Simulation summary

IrMgNd₄ (F4̄3m) was studied in r2SCAN meta-GGA, where its superconducting temperature at other mu star without 4f moments (0.10) equals 1.3 K and its superconducting temperature at other mu star without 4f moments (0.16) equals 0.43 K.
RhPrGe₃ (I4mm) was studied in r2SCAN meta-GGA, where its superconducting temperature at other mu star without 4f moments (0.10) equals 0.88 K and its superconducting temperature at other mu star without 4f moments (0.16) equals 0.16 K.
Within r2SCAN meta-GGA, CoSmC₂ (Amm2) is found to have a superconducting temperature at other mu star without 4f moments (0.10) of 0.00 K and a superconducting temperature at other mu star without 4f moments (0.16) of 0.00 K.
Within r2SCAN meta-GGA, RuMg₃Er₂ (P4/mmm) is found to have a superconducting temperature at other mu star without 4f moments (0.10) of 0.00 K and a superconducting temperature at other mu star without 4f moments (0.16) of 0.00 K.
Within r2SCAN meta-GGA, Ga₂Pd₂Sm (I4/mmm) is found to have a superconducting temperature at other mu star without 4f moments (0.10) of 2.0 K and a superconducting temperature at other mu star without 4f moments (0.16) of 0.82 K.
Within r2SCAN meta-GGA, NdPdAs (P63/mmc) is found to have a superconducting temperature at other mu star without 4f moments (0.10) of 0.00 K and a superconducting temperature at other mu star without 4f moments (0.16) of 0.00 K.
Within r2SCAN meta-GGA, Tb2Ni2Al (Immm) is found to have a superconducting temperature at other mu star without 4f moments (0.10) of 0.43 K and a superconducting temperature at other mu star without 4f moments (0.16) of 0.00 K.
Heusler InCu₂Tm was studied in r2SCAN meta-GGA, where its superconducting temperature at other mu star without 4f moments (0.10) equals 0.18 K and its superconducting temperature at other mu star without 4f moments (0.16) equals 0.00 K.
TbNi4Si (Cmmm) was studied in r2SCAN meta-GGA, where its superconducting temperature at other mu star without 4f moments (0.10) equals 0.00 K and its superconducting temperature at other mu star without 4f moments (0.16) equals 0.00 K.
RhNdSi₂ (Cmcm) was studied in r2SCAN meta-GGA, where its superconducting temperature at other mu star without 4f moments (0.10) equals 5.3 K and its superconducting temperature at other mu star without 4f moments (0.16) equals 2.6 K.
Al₂Ho (Fd3̄m) was studied in r2SCAN meta-GGA, where its superconducting temperature at other mu star without 4f moments (0.10) equals 1.3 K and its superconducting temperature at other mu star without 4f moments (0.16) equals 0.25 K.
Within r2SCAN meta-GGA, SnAgTb (P6₃mc) is found to have a superconducting temperature at other mu star without 4f moments (0.10) of 0.00 K and a superconducting temperature at other mu star without 4f moments (0.16) of 0.00 K.